DFT results

Q: What does DFT (r2SCAN) give for CaZn2SiGe (Cmcm)?
A: The mass per unit volume is 4.873 g/cm³, the avg. NN distance r_NN is 2.599 angstrom, the unit-cell parameter a is 5.992 angstrom, the b-axis length is 10.34 angstrom, the cell length c is 5.972 angstrom and the mean Si–neighbor distance (5 nearest neighbors) is 2.473 angstrom.

Q: What does DFT (r2SCAN) give for NiSn2 (I4/mcm)?
A: The mass per unit volume is 8.731 g/cm³, the avg. NN distance r_NN is 2.749 angstrom, the unit-cell parameter a is 6.375 angstrom, the cell length c is 5.544 angstrom and the average Ni-site bond length (10 nearest neighbors) is 2.753 angstrom.

Q: What does DFT (r2SCAN) give for RbAuF4 (Immm, no. 71)?
A: The mass per unit volume is 5.830 g/cm³, the b-axis length is 6.492 angstrom, the cell length c is 12.11 angstrom and the mean Rb–neighbor distance (12 nearest neighbors) is 3.062 angstrom.
Experiment gives RbAuF4 (KBrF4 type, I4/mcm) a density of 5.25 g/cm³ (powder, X-ray density).

Q: What does rVV10 give for InHBrI (R3m)?
A: The mass per unit volume is 5.477 g/cm³, the avg. NN distance r_NN is 2.645 angstrom, the unit-cell parameter a is 3.718 angstrom, the cell length c is 24.52 angstrom and the average In-site bond length (3 nearest neighbors) is 2.173 angstrom.

Q: What does DFT (r2SCAN) give for Pb2HfTiO6 (R3, no. 146)?
A: The mass per unit volume is 7.261 g/cm³, the avg. NN distance r_NN is 2.036 angstrom, the unit-cell parameter a is 5.332 angstrom and the average Ti-site bond length (6 nearest neighbors) is 1.970 angstrom.

Task: estimate the DFT (r2SCAN) result for Be2CdHgSe4 (I-4, no. 82).
Answer: mass per unit volume 6.032 g/cm³, avg. NN distance r_NN 2.352 angstrom, unit-cell parameter a 5.737 angstrom, cell length c 10.82 angstrom and average Se-site bond length (2 nearest neighbors) 2.250 angstrom

Task: estimate the DFT (r2SCAN) result for V2MnFe (Fm-3m, no. 225) (remark: doubtful).
Answer: mass per unit volume 6.673 g/cm³, avg. NN distance r_NN 2.581 angstrom, unit-cell parameter a 5.960 angstrom and average Mn-site bond length (8 nearest neighbors) 2.581 angstrom

Q: What does DFT (r2SCAN) give for Ga2BAlN3Sb (Pm)?
A: The mass per unit volume is 5.464 g/cm³, the avg. NN distance r_NN is 1.846 angstrom, the unit-cell parameter a is 5.407 angstrom, the b-axis length is 3.309 angstrom, the cell length c is 5.794 angstrom and the angle between the a and c axes of the conventional cell is 91.26 °.